diamond cubic Si (Fd-3m), Au on Si's site next to interstitial F, charge +2 by DFT-r2SCAN (remark: such values missed their lab check; one k-point can split like atoms by about 0.3 eV; the frozen core may make Si's shifts 10 to 20% too large) => initial-state Si 2p binding-energy shift from the perfect crystal (mean over 2 atoms 4.5 Å from the defect's centre) 0.55 eV